[r2SCAN] B2BaS4 (#9) (remark: signs depend on the cell's orientation): piezoelectric stress coefficient (e31) = 0.07 C/m², piezoelectric stress coefficient (e32) = -0.08 C/m², piezoelectric stress coefficient (e33) = 0.28 C/m², piezoelectric stress coefficient (e35) = 0.16 C/m²
[r2SCAN] Ga5Pd (#140): rms displacement at 298 K (Pd, c) = 0.083 Å, rms displacement at 298 K (Pd, perpendicular to c) = 0.089 Å, rms displacement at 298 K (Ga, c) = 0.113 Å, rms displacement at 298 K (Ga, perpendicular to c) = 0.128 Å
[r2SCAN+SOC] Sr2Mg2As3 (C2/m) (remark: The undoped crystal's own electrons and holes change the coefficient by 10 μV/K or more up to 10¹⁸ per cm³ at 600 K and up to 10¹⁹ at 900 K, and the second set's often at heavier doping and lower temperature too. Those values hang on the gap, and on giving electrons and holes the same relaxation time. r2SCAN usually makes a gap too narrow. HSE06 gives these bands a gap of 1.00 eV): undoped Seebeck coefficient (600 K) = 35 μV/K, undoped Seebeck coefficient (900 K) = 73 μV/K
[r2SCAN+U] CoF6Zn (#148), evaluated at temperature T = 600 K: lattice thermal conductivity within one 100 nm grain (a) = 2.2 W/(m K), lattice thermal conductivity within one 100 nm grain (b) = 2.2 W/(m K), lattice thermal conductivity within one 100 nm grain (c) = 2.9 W/(m K)
[r2SCAN] LaN3V (#1) (remark: signs depend on the cell's orientation): second-harmonic coefficient (d14) = 14.0 pm/V, second-harmonic coefficient (d12) = 13.2 pm/V, second-harmonic coefficient (d22) = -12.9 pm/V, second-harmonic coefficient (d23) = 5.44 pm/V
[r2SCAN] sodium monouranate (Na2UO4) (#55): calculated band gap = 2.13 eV
[r2SCAN+SOC] AlGaSrTe4 (#125) (remark: The undoped crystal's own electrons and holes change the coefficient by 10 μV/K or more up to 10¹⁸ per cm³ at 900 K, and the second set's often at heavier doping and lower temperature too. Those values hang on the gap, and on giving electrons and holes the same relaxation time. r2SCAN usually makes a gap too narrow. HSE06 gives these bands a gap of 1.33 eV): undoped carriers of each sign (600 K) = 1.6e+15 per cm³, undoped carriers of each sign (900 K) = 9e+16 per cm³
[r2SCAN] NaReO4 (I41/a): highest phonon frequency = 992 cm-1, mean phonon frequency = 368 cm-1, Debye temperature of the mean phonon frequency = 705 K, widest phonon gap = 491 cm-1, zero point energy = 68.4 meV/atom, isochoric specific heat at 298 K = 0.413 J/(g K)